First-principles data

1. IrO(MeCp) adsorbed on Ir(211): rev-vdW-DF2 shortest bond from adsorbate Ir to surface Ir 2.56 Å, shortest bond from adsorbate C to surface Ir 2.19 Å, shortest bond from adsorbate O to surface Ir 2.04 Å, longest C-C bond length within the adsorbate 1.50 Å, Ir-C bond length within the adsorbate 2.12 Å, Ir-O bond length within the adsorbate 1.89 Å